Q: What does r²SCAN+rVV10 give for the band of the Si-H stretch of SiH bonded to two Cl and Si (one mode per cell) at the reacting site after the step SiHCl3(g) → SiHCl2* + Cl* (at two bonded surface atoms (bare Si and bare Si)) on otherwise H-covered Si(110) (1.3 nm² cell) (remark: the product may have lower forms)?
A: The harmonic wavenumber is 2257 cm-1, the anharmonic wavenumber (Morse estimate) is 2178 cm-1 and the harmonic wavenumber with D in place of H is 1624 cm-1.

Task: estimate the rev-vdW-DF2 result for the band of the torsion of OH bonded to Si (2 modes per cell) at the reacting site before the step O-H* + O-MoCl4* → (O)2MoCl3* + HCl (earlier: MoCl5 binds at O-H and loses Cl as HCl) on amorphous SiO2 surface with 4.1 OH groups per nm² (simulation cell of 1.5 nm²) (remark: such values missed their lab check in r2SCAN+rVV10; one small patch, and a learned potential made the glass).
Answer: harmonic wavenumber (intensity-weighted mean) 424 cm-1